Simulation summary

The initial uptake of MoOCl4 with no inhibitor on bare Mo(110) versus α-cristobalite SiO2(101) with 4.9 single silanols per nm² (partial pressure of the precursor: 10 Pa) was studied in transition-state theory on rev-vdW-DF2//r2SCAN+rVV10 (no better than guessing on published processes) (remark: this method missed its lab check on sticking probabilities; first steps on ideal surfaces, not a film's selectivity; this approach missed its lab check on selectivity; uptake on Mo(110) may be too high; uptake on hydroxylated cristobalite may be too low), where its log10 of the uptake rate on Mo(110) over that on hydroxylated cristobalite (550 °C) equals 4.1. Within r2SCAN+rVV10, SiMe3(NH2) adsorbed on bare Cu(111) (undissociated, 1.14 molecules/nm²) (remark: this method missed its lab check) is found to have an Ead (negative values indicate attraction to the surface) of -1.01 eV. the gas-phase dissociation RuCpCl → RuCp + Cl was studied in B2GP-PLYP-D3(BJ)//ωB97X-D3(BJ) (remark: not checked against measurements), where its dissociation energy at 0 K equals 5.01 eV. A Ga atom (bonded to 5 O; 3.10 Å from the defect) at interstitial H (charge -1; as H on metal; nearest metals Ga at 1.7 Å, In at 2.3 Å, Ga at 2.5 Å, In at 2.8 Å and In at 3.1 Å) in non-crystalline In-Ga oxide of metal composition In:Ga = 1:5 was studied in LAK on r2SCAN geometries (remark: such values missed their lab check; a learned potential made the glass; usually not the lowest form at this charge), where its C_Q(⁷¹Ga) equals 11.1 MHz. Within r2SCAN meta-GGA, a Pt atom occupying a Si lattice site (PtSi) in β-Si3N4 (lowest-energy configuration for each charge state) (remark: the supercell may bias an open shell's anisotropy; not checked against measurements) is found to have a lowest principal value of the defect elastic dipole, q = -1, Fermi energy at the valence-band maximum (expansion positive) of 0.4 eV, a P2 (principal elastic dipole components ordered P1 ≤ P2 ≤ P3, positive = expansive), q = -1, EF = E_VBM of 14.0 eV and a maximum eigenvalue of the elastic dipole tensor Pij for q = -1 and EF = E_VBM (positive = expansive) of 25.3 eV. Within r2SCAN+rVV10, one He atom in a-SiO2 (normal density, bond-switching model) (lowest-energy solute site in one amorphous cell, centred 2.93 Å from the nearest atom of the solute-free host, minimum solute–host separation r(He–O) = 2.94 Å) (remark: not checked against measurements; the glass is a bond-switching model) is found to have a solution energy E_sol (gas-phase reference, negative = bound) of -0.04 eV and a change in zero-point energy on dissolution of 0.02 eV. Within r2SCAN meta-GGA, the 11 O atoms (those within 4 Å of the defect) at an O vacancy (charge +2; the missing O was bonded to 3 In; nearest metals In at 2.3 Å, In at 2.6 Å, In at 2.7 Å, Ga at 2.8 Å and Ga at 3.1 Å) in InGaZnO4 (amorphous, quench rate = 3 K/ps) (remark: not checked against measurements; a learned potential made the glass; without the cell's charged background, about 0.2 eV higher per unit of positive charge) is found to have an average initial-state O 1s core-level binding energy shift relative to the same atoms in the defect-free structure of 0.31 eV. Within r2SCAN meta-GGA, a free-standing 0.92 nm diameter [111] nanowire of Ir (Fm-3m) (31 atoms per repeat, 300 K, current along the wire) (remark: not checked against measurements; a lower magnetic state may have been missed; magnetic here, unlike the bulk, perhaps spuriously; functionals differ widely on its moments) is found to have a ballistic conductance at -0.2 eV relative to the Fermi level of 5.75 G₀, a ballistic conductance at -0.1 eV relative to the Fermi level of 4.67 G₀, a ballistic conductance at +0.1 eV relative to the Fermi level of 7.90 G₀ and a ballistic conductance at +0.2 eV relative to the Fermi level of 7.59 G₀. OH/Ni(111), clean surface (undissociated, 1.20 molecules/nm²) was studied in r2SCAN+rVV10, where its Q_Bader(adsorbate), net equals -0.58 e, its adsorbate-induced work-function shift, Δφ equals -0.50 eV and its modulus of the adsorbate's Hirshfeld-projected spin magnetic moment equals 0.09 μB. Within HSE06 hybrid DFT, a Mn atom occupying a Si lattice site (MnSi) in zinc blende Si0.5Ge0.5 (F-43m) (atomically ordered alloy, net magnetization 2 μB/cell (q = +1), 3 μB/cell (q = 0)) (remark: may be a broken-symmetry spin state) is found to have a mass-weighted structural difference ΔQ = (Σ mi ΔR_i²)^½ between charge states +1 and 0 of 1.66 amu^½ Å and a maximum atomic displacement between charge states +1 and 0 of 0.06 Å. Within HSE06 on r2SCAN geometries, an In atom (neighbours O at 2.16, 2.20, 2.24, 2.24 and 2.27 Å; H at 1.90 Å; nearest metal In at 3.27 Å; 1.9 Å from the defect) at an O vacancy holding two H (charge +2; as one H on metal and a hydroxyl; the missing O was bonded to 4 In; nearest metals In at 2.1 Å, In at 2.2 Å, In at 2.3 Å, In at 2.6 Å and In at 3.6 Å) in amorphous In-Ga oxide (In:Ga = 2:1) (remark: such values missed their lab check, which had only other elements; a learned potential made the glass) is found to have a nuclear quadrupole interaction constant C_Q(¹¹⁵In) of 81 MHz and a quadrupole asymmetry parameter η of 0.49. the gas-phase reaction Ga(NEt2)3 → GaH(NEt2)2 + EtN=CHMe was studied in PBE0-D3(BJ) (remark: not checked against measurements), where its enthalpy of reaction at 298 K equals 97.5 kJ mol⁻¹ and its reaction entropy change at 298 K, 1 bar equals 196 J/(mol K). The reaction F* + BuSH → SBu* + HF (BuSH = butanethiol) on TiN(111) with F adsorbed at full coverage in the would-be N positions of the next layer (supercell area 0.93 nm², p_gas = 10 Pa) was studied in transition-state theory on r2SCAN+rVV10 (remark: this method missed its lab check on sticking probabilities), where its kB T² d ln k/dT for the reaction from the adsorbed state at 250 °C equals 1.43 eV, its log10 of the forward prefactor in s⁻¹ at 250 °C, with the adsorbed state as the initial state equals 11.1, its log10 of the rate constant from the adsorbed state in s⁻¹ at 250 °C equals -2.7, its log10 of the backward rate constant (s⁻¹) at 250 °C equals -1.4 and its log10 of the reactive sticking coefficient at 250 °C equals -16.1. Pca2₁ Hf0.5Zr0.5O2 with 6.25% Ti on the cation sites (Hf15Zr15Ti2O64 SQS (one configuration), (001) film strained biaxially by -2%, collective polarization reversal, o-t-o path) was studied in r2SCAN+rVV10, where its average displacement of the anions with respect to the cations equals 0.609 Å and its average dynamical charge per anion along the switching path equals -2.04 e. Within ωB97M-V/SMD//B3LYP-D4 with no outer waters, the aqueous conversion of [Hf(C2H5O7P2)(OH)(H2O)3] (pentagonal bipyramidal, singlet, ligand bound by 3 phosphoryl O, protonated at alcohol O and phosphoryl O) to [Hf(C2H5O7P2)(OH)(H2O)4] (dodecahedral, singlet, ligand bound by 3 phosphoryl O, protonated at alcohol O and phosphoryl O) (balanced by liquid water; ligand, in any protonation state: 1-hydroxyethane-1,1-diphosphonate) (remark: not checked against measurements) is found to have a change in standard Gibbs free energy at 25 °C of 5.3 kJ mol⁻¹. Within RPBE, cubic Al (Fm-3m) (fully relaxed (111)[11-2] shear deformation) (remark: not checked against measurements; in r2SCAN an instability sets in before the peak) is found to have an engineering shear strain at peak shear stress of 19.6 %.